Simulation summary

crystal & symmetry & method & volume per atom [Å³ per atom] \\
\hline
RhCo4 & R-3m & GGA-PBEsol & 11.3 \\